Calculated properties

Compound; System; Functional; Remark; Generalised configuration coordinate offset ΔQ between the -1 and -2 charge states [amu^½ Å]; Maximum displacement of any atom between the q = -1 and q = -2 geometries [Å]
monoclinic hafnium dioxide; Be replacing Hf, spin magnetic moments of 1 and 0 μB in charge states -1 and -2, respectively; r2SCAN; "it has rearranged away from the named sites; one charge is never the lowest (negative U)"; 2.85; 0.14